First-principles data

crystal	symmetry	system	method	result
BiSbTe3	P2/m	interstitial Si, an ordered alloy	r2SCAN+rVV10	net atomic charge of Si from Bader analysis, defect charge state +4 0.92 e; net atomic charge of Si from Bader analysis, defect charge state +2 0.45 e
α-tin monoxide	P4/nmm	Si$_\text{i}$	r2SCAN+rVV10	net atomic charge of Si from Bader analysis, defect charge state +2 2.61 e
rhombohedral perovskite lanthanum aluminate	-	Si$_\text{O}$	r2SCAN meta-GGA	net atomic charge of Si from Bader analysis, defect charge state -2 -1.81 e
β-phase Si$_3$N$_4$(0001) with surface densities of 6.0 nm⁻² for fluorine and 6.0 nm⁻² for NH	-	top Si atom (originally bonded to 3 N and 1 F) carrying 1 NH2 (the surface has 1 F fewer), lateral cell area of 1.50 nm²	r2SCAN+rVV10	QTAIM charge of the Si atom 3.23 e; total ligand charge from Bader analysis -0.79 e; outward shift of the Si atom 0.06 Å; shortest Si–surface bond length 1.70 Å; no. of Si-surface bonds left 3